First-principles data

crystal  symmetry  system  theory  remark  result  measured
ReMoW2S8  No. 44  neutral sulfur monovacancy (V_S) (site 1 of 4), 24-site supercell  r2SCAN  -  near-Fermi-level density of states (DOS, window half-width ≈ 0.4 eV) 0.164 states/eV per atom  -
In3Y9O2  No. 164  cadmium replacing indium (Cd_In) (site 1 of 2), 1/6 substitution  MS1  -  near-Fermi-level density of states (DOS, window half-width ≈ 0.4 eV) 0.771 states/eV per atom  -
Sn2Pb2S3Se(10-10)  No. 166  film thickness 3.6 Å  r2SCAN  -  mean nearest-neighbour distance 2.631 Å; separation of the film's two opposite outermost atomic planes 2.969 Å; minimum interatomic distance 2.451 Å  -
LaCuO3  Pbcm  (010) surface, 12.6 Å film  HISS  -  calculated band gap 2.66 eV  -
ScLa4(101)  No. 139  film thickness 7.2 Å  HSE06  doubtful: it includes the strain energy of another functional's geometry  specific surface energy 0.91 J/m^2  -
TaHfCN(11-20)  No. 156  film thickness 9.3 Å  r2SCAN+D3(BJ)  -  specific surface energy 3.69 J/m^2  -
ZnCd3S2Te2(11-20)  No. 156  film thickness 10.7 Å  PBEsol+D3(BJ)  doubtful: it includes the strain energy of another functional's geometry  specific surface energy 0.53 J/m^2  -
AlBAs2(11-20)  No. 160  film thickness 7.3 Å  TASK  -  ionization potential (IP) 5.34 eV  -
Nb4TiC4(001)  No. 87  film thickness 4.4 Å  HSE12s  doubtful  vacuum work function 3.28 eV  -
zinc-blende AlP  F-43m  -  SOGGA11  -  calculated band gap 1.10 eV  band gap 2.45 eV (300 K)
Mg2NaRbP2  No. 99  cesium replacing rubidium (Cs_Rb), 1/8 substitution  PET-OMat-S (machine-learned potential)  -  ΔE_sub 0.05 eV  -
In3Ga5Se4S4  Pm  -  rVV10  -  electron effective mass 0.10 m0  -
Sr2CoWO6  I4/m  (100) surface, 5.5 Å film  HSE06  not the ground state  calculated band gap 3.65 eV  -
ZnHf2Si(110)  No. 11  film thickness 8.9 Å  r2SCAN  -  specific surface energy 2.50 J/m^2  -
Bi2InAlSc8N4  No. 44  -  PET-OMAD-S (machine-learned potential)  -  G_VRH 61.12 GPa; Hill-averaged Young's modulus 153.5 GPa; maximum zone-centre vibrational frequency of the computational cell 476.0 cm⁻¹; Sc4InBiN2–Sc4AlBiN2 mixing energy (P-6m2 endmembers as reference) 1.215 meV atom⁻¹; ν_H 0.256; longitudinal wave speed c_L in a polycrystal 5.550 km/s  -
W3MoS3Te5  P1  neutral S vacancy (site 3 of 3), 24-atom cell, from the pure elements  LAK  doubtful: it includes the strain energy of another functional's geometry  energy of formation 3.42 eV  -
Ba2Ta2O7  C2/m  -  LDA  -  electron effective mass 0.53 m0  -
In6Y2La(10-10)  No. 191  film thickness 22.1 Å  PBEsol  doubtful  near-Fermi-level density of states (DOS, window half-width ≈ 0.2 eV) 0.529 states/eV per atom  -
Sn4RhLa2(110)  No. 38  film thickness 4.8 Å  BEEF-vdW  -  vacuum work function 3.59 eV  -
AgPd2Te4  No. 141  selenium replacing tellurium (Se_Te), 1/16 substitution  r2SCAN+SOC  -  near-Fermi-level density of states (DOS, window half-width ≈ 0.4 eV) 0.549 states/eV per atom  -
Au2Sr2PAs  No. 187  -  r2SCAN  -  calculated HOMO-LUMO gap 0.000 eV  -
CuKTe(11-20)  No. 194  film thickness 4.4 Å  r2SCAN+SOC  -  specific surface energy 0.35 J/m^2  -
Ti3Mo2Al  P4/mmm  (101) surface, 12.1 Å film  optB88-vdW  doubtful: it includes the strain energy of another functional's geometry  specific surface energy 2.55 J/m^2  -
MgHfNiZn  F-43m  (110) surface, 8.9 Å film  r2SCAN  -  vacuum work function 4.08 eV  -
Pd2CuIn  P3m1  (11-20) surface, 5.8 Å film  HSE06  -  vacuum work function 4.33 eV  -
In5N3As2(11-20)  No. 166  film thickness 5.2 Å  r2SCAN  -  ionization potential (IP) 4.07 eV  -
Sb2SSeTe  No. 6  -  r2SCAN+D3(BJ)  -  V/N 28.2 Å^3/atom  -
SnPd2Ag3  No. 5  -  rev-vdW-DF2  -  near-Fermi-level density of states (DOS, window half-width ≈ 0.4 eV) 0.380 states/eV per atom; Pd5Sn–Ag5Sn mixing energy (R32 endmembers as reference) -6.715 meV atom⁻¹  -
AgIn5S4Se4  P-42m  Al substituting for In (next to 2 S and 2 Se), 1 in 10  HSE06  -  calculated largest spacing between adjacent energy levels near the Fermi level 1.225 eV; calculated HOMO-LUMO gap 1.225 eV  -
GaAg2SrGe  No. 107  zinc replacing silver (Zn_Ag), 1/10 substitution  r2SCAN+SOC  -  near-Fermi-level density of states (DOS, window half-width ≈ 0.4 eV) 0.360 states/eV per atom  -
Al3CuAg  No. 107  neutral copper on the silver site (Cu_Ag), relative to the pure elements, supercell of 45 atoms  HSE06  doubtful: it includes the strain energy of another functional's geometry  energy of formation -0.26 eV  -
ordered AgTe0.5S0.5(110)  No. 36  film thickness 4.1 Å  PBEsol  -  CBM depth below vacuum 3.83 eV  -